Simulation summary

We ran PBEsol on HSE06 geometries on a pair made of Ge at the La position and an O-site vacancy in A-lanthanum sesquioxide (charge 0, spin 1/2, on the O site with 4 La at a mean 2.39 Å, about Cs symmetry, nucleus: La with 6 O at 2.36 to 2.56 Å, 3.97 Å from the atom with the most spin, mean of 2 alike) (remark: this charge is never the stable one; the isotropic part lacks core polarization) and found that its isotropic ¹³⁹La hyperfine coupling a is 40.9 MHz and its axial ¹³⁹La hyperfine coupling b (A∥ = a + 2b) is 5.65 MHz.